{"formula": "rhombohedral InAlCTe", "sg": "R3m, No. 160", "case": "(11-20) face, slab thickness = 3.6 Å", "xc": "GGA-PBEsol", "valence band maximum below the vacuum level [eV]": 5.07}